Simulation summary

Formula & Symmetry & Case & Method & Mean atomic volume [A^3/atom] \\
\hline
In3Ga2As5 & I-4m2 & -0.5% biaxial strain in the (100) plane & optB88-vdW & 27.4 \\